Calculated properties

Calculations on rhombohedral Sc2O3 (space group R-3c) (-3% uniaxial strain parallel to [1-100]) with PET-OMat-S (machine-learned potential) yield a frequency of the lowest Γ-point optical mode (negative values denote imaginary frequencies) of 190.2 cm^-1.
Calculations on trigonal Lu2YF9 (space group P-3m1) with SevenNet-l3i5 (machine-learned potential) yield a frequency of the lowest Γ-point optical mode (negative values denote imaginary frequencies) of 35.21 cm^-1.
Calculations on a sheet of IrO2 (+2% biaxial strain in its plane) with vdW-DF yield a frequency of the lowest Γ-point optical mode (negative values denote imaginary frequencies) of 385.9 cm^-1.
With SevenNet-l3i5 (machine-learned potential), we obtain for rhombohedral AgNi (space group R-3m) a frequency of the lowest Γ-point optical mode (negative values denote imaginary frequencies) of 101.0 cm^-1.
With SevenNet-l3i5 (machine-learned potential), we obtain for cubic NiSi2 (space group Fm-3m) (+2% (111) biaxial strain) a frequency of the lowest Γ-point optical mode (negative values denote imaginary frequencies) of 242.7 cm^-1.
Calculations on cubic HgMnNi2 (space group Fm-3m) (in the Ni2MnIn lattice) with PET-OMat-S (machine-learned potential) yield a frequency of the lowest Γ-point optical mode (negative values denote imaginary frequencies) of 155.9 cm^-1.
With GGA-PBE, we obtain for vacancy-ordered double perovskite TiCs2Cl6 (at a pressure of 3 GPa) a frequency of the lowest Γ-point optical mode (negative values denote imaginary frequencies) of 62.79 cm^-1.
Calculations on AlNbO4 (space group I-4m2) with SevenNet-l3i5 (machine-learned potential) yield a frequency of the lowest Γ-point optical mode (negative values denote imaginary frequencies) of 134.8 cm^-1.
Calculations on orthorhombic Zn4CdSSe4 (space group Imm2) with r²SCAN+D3(BJ) yield a frequency of the lowest Γ-point optical mode (negative values denote imaginary frequencies) of 42.81 cm^-1, a one-third of the trace of the high-frequency dielectric tensor of 6.232 and a mean long-wavelength refractive index of 2.496.
Calculations on LaPd2Si2 (space group I4/mmm) with GGA-PBE yield a frequency of the lowest Γ-point optical mode (negative values denote imaginary frequencies) of 98.55 cm^-1.
With PBE+D3(BJ), we obtain for hexagonal TaSe2 (space group P63/mmc) (+1.5% (0001) biaxial strain) a frequency of the lowest Γ-point optical mode (negative values denote imaginary frequencies) of 18.44 cm^-1.
Calculations on an atomically thin sheet of HfS2 with r²SCAN yield a frequency of the lowest Γ-point optical mode (negative values denote imaginary frequencies) of 155.3 cm^-1.